Calculated properties

With PBE0-D3(BJ)/SMD//B3LYP-D4, we obtain for the aqueous-phase hydrolysis of the Si-O linkage by H3O⁺ in the Si(OSiH3)(OH)2-OH cluster representing SiO2 (3 additional explicit H₂O, etchant at 1 mol L⁻¹, associative reaction path) (remark: this method missed its lab check; probably too high, as the hydronium must stay beside the bond) an effective activation Gibbs energy at 25 °C (maximum rise above the lowest preceding minimum, reactants included) of 69.9 kJ mol⁻¹ and a log10(k_Eyring/s⁻¹) per bond at 25 °C with 1 mol/L etchant of 0.5.
With RPA@PBEsol//r²SCAN+rVV10, we obtain for the reaction 1/2 Br2(g) → Br(surface) on initially bare InP(110), after adsorbing 2.7 Br per nm² (1.47 nm² cell) (remark: r2SCAN+rVV10 missed its lab check on metals; a rebuilt layer, which a real surface needn't reach) a cumulative average reaction energy up to this coverage, starting from zero of -1.64 eV.
With r2SCAN, we obtain for a Zn atom (neighbours O at 1.91, 1.96, 1.98 and 2.18 Å; nearest metal Ga at 2.78 Å; 3.26 Å from the defect) at an O vacancy (charge +2; the missing O was bonded to 1 In, 1 Ga and 2 Zn; nearest metals Zn at 1.5 Å, Ga at 2.3 Å, In at 2.4 Å, Ga at 3.2 Å and Zn at 3.3 Å) in low-density amorphous structure of InGaZnO4 at 5.53 grams per cubic centimetre (remark: such values missed their lab check; a learned potential made the glass) a ⁶⁷Zn quadrupole coupling C_Q (eQV_zz/h) of 25.7 MHz and an EFG asymmetry parameter η of 0.23.
Calculations on the gas-phase dissociative electron attachment e⁻ + AsMe2Ph → AsMePh⁻ + CH3 with CCSD(T)//ωB97X-D3(BJ) (remark: not checked against measurements) yield an Eth (thermochemical, 0 K) of 1.40 eV.
With HISS, we obtain for the Nb(Hf)-Si(Hf) complex in monoclinic hafnium oxide (net magnetization 0 μB (q = +1), 1 μB (q = 0)) (remark: such barriers missed their lab check, and real ones can be far lower) a height of the crossing point above the initial-state minimum in the configuration coordinate diagram, electron capture at q = +1 of 0.31 eV and a non-radiative electron-capture barrier by Marcus theory, starting from charge state +1 of 0.30 eV.
Calculations on a surface N atom (bonded to 2 H and Al, and to Al of the adsorbate; 0.1 Å above the adsorbate-free surface's top heavy atom; one of 2 alike) beside intact adsorbed AlCl3 on AlN(10-10), with one NH2 on each top Al and one H on each top N (coverage 1.08 per nm²) with PBEsol ΔSCF on r²SCAN+rVV10 geometries (remark: its lab check passed, but had no case like this) yield a N 1s BE (vs. E_vac of the adsorbate-free surface, one-point calibration to experiment) of 403.15 eV and a N 1s core-level shift with respect to the substrate line of 2.21 eV.
Calculations on an O atom (bonded to 3 Ga; 2.82 Å from the defect) at an O vacancy holding one H (charge -1; as H on metal; the missing O was bonded to 1 In and 2 Ga; nearest metals Ga at 1.3 Å, Ga at 2.0 Å, In at 2.2 Å, Ga at 3.5 Å and Ga at 3.6 Å) in a-InGaO (In:Ga = 1:5) with LAK on r²SCAN geometries (remark: such values missed their lab check; a learned potential made the glass; metals trap two of the electrons, and in HSE06 such forms are almost never as stable as charge +1) yield a C_Q(¹⁷O) of 6.71 MHz.
Calculations on the Ni(Zn) defect in zinc oxide (charge q = 0, electron spin 1, symmetry ≈ Cs) with HSE06 yield a total spin population on the Ni atoms of 1.79 electrons, a total spin population on the O atoms of 0.20 electrons and a total spin population on the Zn atoms of 0.01 electrons.
With rev-vdW-DF2, we obtain for HCOO adsorbed on Mo(321) precovered with 3.0 (CH3)3CN per nm² (1.67 nm² cell) (remark: the layer rearranges into a higher form than its reference, and a lower one may exist; the layer has a lower arrangement that the search missed; the search may have missed a lower arrangement of the layer) a q_Bader(ads) of -0.74 e, an adsorption-induced work function change of -0.02 eV and a highest harmonic vibrational frequency of the adsorbate of 2949 cm-1.
With HSE06 on r²SCAN+rVV10 geometries, we obtain for zinc blende AlN co-doped with 8.33% B and 8.33% La on the cation sites (zero stress, one Al40B4La4N48 special quasirandom structure (SQS)) (remark: not checked against measurements) an energy difference from the wurtzite phase, E − E_wurtzite of 57.1 meV per formula unit.
Calculations on B migration by the interstitial mechanism in MoP (P-6m2) (at the highest saddle for diffusion in three dimensions, B next to 2 P and 2 Mo) with r2SCAN yield a d_min(B-P) of 1.88 Å, a d_min(B-Mo) of 1.95 Å, a shortest distance from B to any Mo site of the undistorted host lattice of 1.62 Å and a jump length of B of 1.85 Å.
Calculations on a C vacancy with added H near the interface of nitrided SiO2 on the polar faces of 4H-SiC (3.8 Å deep on the 4H-SiC side of interface 1, nitrided SiO2/Si-face 4H-SiC(0001)) with HSE06 (remark: one site in one model; the passivant doesn't stay bonded at the defect; the defect moves or rebonds away from this site; this method missed its lab check) yield a one third of the trace of the 29Si hyperfine tensor A, atom with the most spin, charge state -2 of -893.7 MHz.